DFT (r2SCAN) run on Zn₅Mg₃Te₈ (Pm) finished: electron effective mass = 0.16 m_0